Relaxed structures from a DFT study of a 4-layer stack of GaS in AbbA CaaC AccA CbbC stacking; sites lettered from the bottom, anions in capitals

They can include metastable forms, forms that only their symmetry keeps from distorting, and reference structures, such as a clean host or a free molecule. Many lattices were held, and may come from another functional.

A free-standing sheet (8 Ga and 8 S atoms), relaxed in r2SCAN+rVV10:
16
Lattice="3.0972 -1.7882 0 3.0972 1.7882 0 0 0 42" pbc="T T F"
S 0 0 7.033
Ga 2.065 0 8.11
Ga 2.065 0 10.548
S 0 0 11.623
S 4.13 0 14.81
Ga 0 0 15.885
Ga 0 0 18.322
S 4.13 0 19.398
S 0 0 22.602
Ga 4.13 0 23.678
Ga 4.13 0 26.115
S 0 0 27.19
S 4.13 0 30.377
Ga 2.065 0 31.452
Ga 2.065 0 33.89
S 4.13 0 34.967

A free-standing sheet (8 Ga and 8 S atoms), relaxed in rev-vdW-DF2:
16
Lattice="3.1181 -1.8002 0 3.1181 1.8002 0 0 0 43" pbc="T T F"
S 0 0 7.544
Ga 2.079 0 8.637
Ga 2.079 0 11.091
S 0 0 12.183
S 4.157 0 15.294
Ga 0 0 16.387
Ga 0 0 18.84
S 4.157 0 19.932
S 0 0 23.068
Ga 4.157 0 24.16
Ga 4.157 0 26.613
S 0 0 27.706
S 4.157 0 30.817
Ga 2.079 0 31.909
Ga 2.079 0 34.363
S 4.157 0 35.456

A free-standing sheet (8 Ga and 8 S atoms), relaxed in optB86b-vdW:
16
Lattice="3.1107 -1.796 0 3.1107 1.796 0 0 0 43" pbc="T T F"
S 0 0 7.507
Ga 2.074 0 8.603
Ga 2.074 0 11.053
S 0 0 12.149
S 4.148 0 15.283
Ga 0 0 16.379
Ga 0 0 18.829
S 4.148 0 19.925
S 0 0 23.075
Ga 4.148 0 24.171
Ga 4.148 0 26.621
S 0 0 27.717
S 4.148 0 30.851
Ga 2.074 0 31.947
Ga 2.074 0 34.397
S 4.148 0 35.493

A free-standing sheet (8 Ga and 8 S atoms), relaxed in LDA:
16
Lattice="3.059 -1.7661 0 3.059 1.7661 0 0 0 42" pbc="T T F"
S 0 0 7.302
Ga 2.039 0 8.385
Ga 2.039 0 10.795
S 0 0 11.878
S 4.079 0 14.893
Ga 0 0 15.977
Ga 0 0 18.387
S 4.079 0 19.471
S 0 0 22.529
Ga 4.079 0 23.613
Ga 4.079 0 26.023
S 0 0 27.107
S 4.079 0 30.122
Ga 2.039 0 31.205
Ga 2.039 0 33.615
S 4.079 0 34.698
